Calculated properties

Y₂Ni₃AgSi₄ (P-4m2)
functional: r2SCAN
shear modulus: 72.5 GPa
Young's modulus: 185 GPa
Poisson ratio: 0.28
density: 6.15 g/cm³
hydrostatic bulk modulus: 139 GPa
universal anisotropy index: 0.22

Li₃LaAs₂ (P-3m1)
functional: r2SCAN shifted to the HSE06 gap
refractive index at 589 nm (across c): 3.79
refractive index at 589 nm (along c): 3.63

C₁₁H₁₃BrN₂O₂S₂ (P-1)
functional: r2SCAN+rVV10
electrons per atom (filled shells, N 2p): 3.3
band centre from the valence band top (filled shells, N 2p): -5.63 eV
electrons per atom (filled shells, S 3p): 4.0
band centre from the valence band top (filled shells, S 3p): -2.34 eV
electrons per atom (filled shells, Br 4p): 5.0
band centre from the valence band top (filled shells, Br 4p): -3.05 eV

Cu2GaTeS2 (Cc)
functional: r2SCAN
bulk modulus: 73 GPa

CaI₂·6H₂O (P321)
functional: r2SCAN+rVV10
electron mass (in the ab plane): 0.37 m_e
electron mass (along c): 0.43 m_e

NaPbAlF₆ (P-31c)
functional: r2SCAN
electron density of states mass: 0.81 m_e
effective density of conduction states at 300 K: 1.8e+19 per cm³
distance to the next conduction band: 1.05 eV
hole mass: 1.5 m_e
hole density of states mass: 2.2 m_e
effective density of valence states at 300 K: 8.3e+19 per cm³

KZnScF₆ (Imma)
functional: r2SCAN shifted to the HSE06 gap
refractive index at 589 nm (along a): 1.42
refractive index at 589 nm (along b): 1.40
refractive index at 589 nm (along c): 1.41

KLaTeS (R3m)
functional: HSE06
computed least direct gap: 2.89 eV
computed band gap with spin-orbit coupling: 2.09 eV
computed least direct gap with spin-orbit coupling: 2.79 eV

La₂NiGeN (P2₁/m)
functional: r2SCAN
bulk modulus: 88 GPa

C10H10CuN4O6 (P21/c)
functional: r2SCAN+rVV10
formation energy: -0.38 eV per atom

Mn₂HfGe₄O₁₂ (P4/nbm)
functional: r2SCAN+U shifted to the HSE06 gap
onset of direct absorption at 1 per μm: 4.48 eV
computed onset above band gap: 1.14 eV
onset of direct absorption at 10 per μm: 5.53 eV
direct absorption at 589 nm: 0.00 per μm
efficiency of an ideal solar cell 0.5 μm thick by direct absorption: 0.2 %

Ba3MgIn2 (P4/mmm)
functional: r2SCAN
interband ε2 (0.5 eV): 50
interband ε2 (0.75 eV): 46
interband ε2 (1 eV): 24
interband ε2 (1.25 eV): 21
interband ε2 (1.5 eV): 19
interband ε2 (2 eV): 12

paratellurite (tellurium dioxide)
functional: r2SCAN shifted to the HSE06 gap
onset of direct absorption at 1 per μm: 4.21 eV
computed onset above band gap: 0.06 eV
onset of direct absorption at 10 per μm: 4.51 eV
direct absorption at 589 nm: 0.00 per μm
efficiency of an ideal solar cell 0.5 μm thick by direct absorption: 0.0 %

LiSrBi (Pnma)
functional: r2SCAN+rVV10
volume: 28.6 Å³ per atom

K₂AgCaCl₅ (Cmc2₁)
functional: r2SCAN+rVV10
electron mass (along a): 0.43 m_e
electron mass (along c): 0.46 m_e
electron mass (along b): 0.60 m_e

Ca₃Pt₇B₂ (R-3m)
functional: r2SCAN
nearest neighbours (Pt–B): 2.16 Å
nearest neighbours (Pt–Pt): 2.73 Å
nearest neighbours (Ca–Pt): 3.13 Å